DFT results

* Hf$_2$Ge in No. 140, +1.2% isotropic strain within the (001) plane: PET-OMAD-S (machine-learned potential) volume 19.1 Å³ per atom
* ZrGeC$_2$ in No. 160: DFT (PBEsol) volume 14.1 Å³ per atom